DFT results

crystal  space group  case  functional  remark  result
H2S on a (2×2)-O overlayer at hcp hollows on Ru(0001), θ_O = 1/4 ML  -  not dissociated, surface concentration 0.99E14 cm-2  RPA@PBEsol//r2SCAN+rVV10  not checked against measurements  ΔE_ads (negative means binding) -1.16 eV
dried a-SiO2 substrate with strained Si exposed at the surface and free OH at 1.4 groups/nm²  -  RuO4 adsorbed, supercell area 1.45 nm², p_gas = 10 Pa  transition-state theory on rev-vdW-DF2//r2SCAN+rVV10  not checked against measurements; one patch of a glass that a learned potential made; the slab has a lower form  log₁₀ of the equilibrium fractional surface coverage of the undissociated molecule at 250 °C, reactions excluded -7.3
V_O in amorphous In-Zn-O (In:Zn = 1:5 at. ratio)  -  site-averaged, E_F at the CBM, relative to ½O2  DFT-r2SCAN  a learned potential made the glass; not checked against measurements  defect formation energy E^f[X^q] for q = +2 2.51 eV
a-InGaZnO4 cooled at a rate of 3 × 10¹² K/s  -  In atom (neighbours O at 2.12, 2.12, 2.13, 2.19, 2.49 and 2.52 Å; nearest metal Zn at 3.00 Å; 4.62 Å from the defect) at an O vacancy (charge +1; the missing O was bonded to 2 In and 1 Ga; nearest metals In at 2.0 Å, Ga at 2.0 Å, In at 2.1 Å, Ga at 3.3 Å and Zn at 3.5 Å)  DFT-r2SCAN  a learned potential made the glass; it may ionize in a larger cell; this form is never the stable one in HSE06  s-channel spin population in the atom's projector augmented-wave sphere 0.003 electrons; n_p↑ − n_p↓ within the atomic PAW sphere 0.001 electrons; d contribution to the atomic spin moment inside the PAW sphere 0.001 electrons
gaseous HfCl4(thf)  -  name: tetrachloro(tetrahydrofuran)hafnium  ωB97X-D3(BJ)  -  Hirshfeld charge on Hf 0.59 e; Hirshfeld q_min(Cl) -0.22 e; most positive chlorine Hirshfeld atomic charge -0.20 e; Hirshfeld charge on the tetrahydrofuran ligand 0.25 e
1H-CaAlSi  P-6m2  r2SCAN-relaxed structure  DFT-HSE06  -  ballistic conductance per unit area across the (0001) plane 0.299 ×10¹⁵ S/m²; ballistic conductance per unit area across the (10-10) plane 0.421 ×10¹⁵ S/m²; ballistic conductance per unit area across the (11-20) plane 0.417 ×10¹⁵ S/m²; ballistic conductance per unit area across the (10-11) plane 0.394 ×10¹⁵ S/m²
free-standing ZrO2 slab (parent phase: tetragonal P42/nmc, orientation: (101), cation layers: 5)  -  indexed to lattice parameters 3.6, 3.6 and 5.2 Å, peroxo groups on both faces, from 1 added O per 45 Å² cell on each  r2SCAN+rVV10  not checked against measurements  avg. bond length of surface O (CN = 3) 2.17 Å; mean QTAIM charge of surface O with 3 nearest-neighbour cations -1.33 e; avg. bond length of surface O (CN = 4) 2.21 Å; mean QTAIM charge of surface O with 4 nearest-neighbour cations -1.34 e; mean bond length of peroxide O bound to 1 cation (at the surface) 2.05 Å; mean Bader charge of peroxide O bound to 1 cation (at the surface) -0.62 e
Si(100)(2×1) with 0.5 ML OH and 0.5 ML H paired on each dimer, with OH confined to one side of the row  -  Ga atom (bonded to 3 C, and to O of the surface) of intact adsorbed GaMe3, adsorbate coverage of 0.85 per nm²  PBEsol ΔSCF on r2SCAN+rVV10 geometries  its lab check passed, but had no case like this; its calibration, in a metal, may not carry over  Ga 2p3/2 core-electron binding energy (CEBE) from the adsorbate-free substrate's vacuum level on a scale anchored to one measured line 1120.75 eV
germanium-doped ZrO2, antipolar orthorhombic phase (Pbca), dopant concentration 6.25% of cation sites  -  epitaxial constraint: polar phase (111), biaxial strain 0%, orientation of lowest energy for this phase, 1 SQS, Zr30Ge2O64  HSE06 on r2SCAN+rVV10 geometries  not checked against measurements  calculated bandgap energy (counting any defect levels) 4.89 eV
activated complex for sulfur diffusion into the (111) face of aluminum  -  2.0 S atoms per nm², between the lowest-energy surface and subsurface (depth ≤ 2.15 Å) sites  rev-vdW-DF2  -  largest shift in a host atom's position 1.66 Å; elastic strain energy stored in the host lattice 1.42 eV
CaSi  Cmcm  -  r2SCAN + defect scattering theory  not checked against measurements  ρ_0 per at.% excess Ca (dilute limit, Si vacancies) 114 uOhm cm
AlHF2(ads) on RuAl(100) with Al termination  -  -  detailed balance with unit sticking on r2SCAN+rVV10//rev-vdW-DF2  the same calculation in rev-vdW-DF2 missed its lab check on binding energies  log10(k_des/s⁻¹) at 200 °C -10.8; log10(k_des/s⁻¹) at 300 °C -5.9; log10(k_des/s⁻¹) at 400 °C -2.4
the reaction MoF6(g) + 2 (CH3)3CNH2(g) → Mo(s) + 2 CH3C(CH2)CH3(g) + N2(g) + 6 HF(g)  -  -  rev-vdW-DF2  this method missed its lab check, putting depositions too far uphill  reaction energy (electronic) 4.51 eV; Gibbs free energy of reaction at 200 °C and 1 bar partial pressure of each gas -0.15 eV; Gibbs free energy of reaction at 300 °C and 1 bar partial pressure of each gas -1.03 eV; Gibbs free energy of reaction at 400 °C and 1 bar partial pressure of each gas -1.91 eV
zinc-blende GaAs  F-43m  Zn on Ga's site, charge -1  DFT-HSE06  -  on-site IFC of Zn (isotropic) 7.2 eV/Å²
a free-standing (-111) film of 5 cation layers cut from monoclinic (P21/c) Hf0.5Zr0.5O2  -  Hf and Zr in alternate planes, with 2 H2O taken up on each face per 44 Å² cell  LDA on r2SCAN+rVV10 geometries  not checked against measurements  ΔE vs. bulk m-phase (P21/c) and free H2O at 0 K 31.5 meV per cation
the gas-phase reaction SiMe3(SiCl3) → SiMe3 + SiCl3  -  -  a collision-limit estimate on r2SCAN-D4//PBE0-D3(BJ)  not checked against measurements  log10 of the upper limit to the high-pressure-limit rate constant (s⁻¹) at 200 °C -15.7; log10 of the upper limit to the high-pressure-limit rate constant (s⁻¹) at 300 °C -9.5; log10 of the upper limit to the high-pressure-limit rate constant (s⁻¹) at 400 °C -5.2
N_O defect in a-In-Zn-O (In/Zn = 2/1)  -  on a fourfold O site with Zn (1.96, 2.04 Å) and In (2.13, 2.20 Å) neighbors in the pristine host, Fermi energy at the conduction band edge, with respect to ½N2 and ½O2  DFT-r2SCAN  a learned potential made the glass; not checked against measurements, and a related check on crystals missed; one site in one model  defect formation energy E^f[X^q] for q = +1 5.52 eV; defect formation energy E^f[X^q] for q = -1 4.49 eV
clean TiN(100)  -  reaction WF6 → WF5* + F* at a full inhibitor layer of butanethiol (bound by BuSH → C4H9S* + ½ H2; 5.6 per nm²), 1.78 nm² supercell  r2SCAN+rVV10  an unconfirmed saddle; other bonds change too; the inhibitors move aside, over an unknown barrier; the reference layer relaxed to a lower form  reacting W–F bond distance at the saddle point 2.03 Å; reacting W–N bond distance at the saddle point 2.34 Å; reacting F–Ti bond distance at the saddle point 2.39 Å
4H-SiC  P63mc  interstitial Ru, in its lowest form at each charge  DFT-HSE06  not checked against measurements  E(1+/1-) - E_VBM 2.22 eV; pressure coefficient of ε(+1/-1) − E_V 16 meV/GPa; pressure dependence of the (+1/-1) level depth below E_C, d(E_C − E_T)/dP -14 meV/GPa
V_O near the Si4O5N2/Si(001) interface  -  z = 0.6 Å into a-Si4O5N2 (z = 0 at interface 1), bonding neighbors: 2 Si  DFT-HSE06  one site in one model  total spin magnetic moment (q = +1) 1 μB; smallest Si-Si interatomic distance across the vacant site (charge state +1) 3.97 Å; peak single-atom spin from Hirshfeld population analysis, on Si, in the +1 charge state 0.55 μB
amorphous Ga2O3 (a-Ga2O3)  -  metal with the most spin at interstitial H (charge 0; with a neutral H atom or a hole on O)  HSE06 on r2SCAN geometries  not checked against measurements; a learned potential made the glass; this method's Ga and In couplings were 30 to 70% too small in two measured radicals; the isotropic part lacks core polarization; such forms are almost never the stable ones; some sites aren't minima in HSE06; some sites ionize in HSE06  isotropic ⁶⁹Ga hyperfine coupling (mean over 7 sites where that is Ga) -65.0 MHz; isotropic ⁶⁹Ga hyperfine coupling (lowest of 7 sites where that is Ga) -225 MHz; isotropic ⁶⁹Ga hyperfine coupling (highest of 7 sites where that is Ga) 133 MHz; scatter (1σ) of the isotropic ⁶⁹Ga hyperfine coupling (over 7 sites where that is Ga) 127 MHz
the reaction SiCl3OCH(CH2N(CH3)2)(CH3)* → dmap* + SiCl3* on Ni/Si-terminated NiSi(111)  -  dmap: 1-dimethylamino-2-propoxide  RPBE//rev-vdW-DF2  it probably has a faster way to split; only an estimate, as no saddle converged; the reactant is unbound in this method, so this means little  energy barrier for the surface reaction from the adsorbed initial state 1.73 eV
a-In–Ga–Zn–O with cation ratio In:Ga:Zn = 4:2:3  -  O atom (bonded to 2 In and 1 Zn; 3.88 Å from the defect) at an O vacancy holding one H (charge -1; as H on metal; the missing O was bonded to 1 In, 1 Ga and 2 Zn; nearest metals Ga at 1.7 Å, Zn at 2.1 Å, In at 2.5 Å, Zn at 2.9 Å and Zn at 3.5 Å)  DFT-r2SCAN  such values missed their lab check; a learned potential made the glass; it may ionize in a larger cell; metals trap two of the electrons, and in HSE06 such forms are almost never as stable as charge +1  oxygen-17 quadrupolar coupling C_Q 5.04 MHz; η_Q 0.77
S in fcc Cu: grain-boundary diffusion, Σ9 (221)[1-10] symmetric tilt  -  -  RPBE  the same calculation in r2SCAN missed its lab check  migration energy of the S–vacancy pair on Cu sites along [1-10] 0.26 eV; migration energy of the S–vacancy pair on Cu sites along [11-4] 0.56 eV; E_m^[1-10] (S interstitial/interstitialcy) 0.41 eV; E_m^[11-4] (S interstitial/interstitialcy) 0.90 eV